At the MACE-MPA-0 (machine-learned potential) level, WMnFeZn (F-43m, #216) shows a bulk modulus of 199 GPa.
According to DFT-LDA, Cs2TlCl5 (I4mm, #107) has a bulk modulus of 19 GPa.
According to PET-OMat-S+D3(BJ) (machine-learned potential), In2GaTeSe2 (Cm, #8) has a bulk modulus of 27 GPa.
According to DFT (PBEsol), MoTlO4 (Cmmm, #65) has a bulk modulus of 135 GPa.
At the PET-OMat-S (machine-learned potential) level, CaTlInPbCl6 (R3, #146) shows a bulk modulus of 21 GPa.
At the HSE06 hybrid DFT level, B2PSb (I-42d, #122) (in the B2PAs lattice) shows a bulk modulus of 232 GPa.
According to DFT (PBEsol), KH2PO3Se (Cm, #8) has a bulk modulus of 24 GPa.
According to MACE-MPA-0 (machine-learned potential), MnPd3Ni4 (Immm, #71) has a bulk modulus of 166 GPa.
According to r2SCAN+rVV10, SnPtSe4 (C2/m) has a bulk modulus of 43 GPa.
According to vdW-DF-cx, KHgN3O6 (R3, #146) has a bulk modulus of 31 GPa.
According to PET-OMat-S (machine-learned potential), magnesium sulphide (R3m, #160) has a bulk modulus of 55 GPa. In the lab, MgS (Fm-3m) shows a bulk modulus of 78.9 GPa.
According to PET-OMat-S (machine-learned potential), V6NiP (P-3, #147) has a bulk modulus of 185 GPa.
At the r2SCAN meta-GGA level, NaCdI3 (R-3, #148) shows a bulk modulus of 19 GPa.
At the HSE06 hybrid DFT level, MoCoSi (F-43m, #216) shows a bulk modulus of 229 GPa.
According to PET-OMAD-S (machine-learned potential), V4Mo3Ru2 (P-3m1) has a bulk modulus of 241 GPa.
According to DFT (PBEsol), TiAgZn2 (Fm-3m, #225) has a bulk modulus of 123 GPa.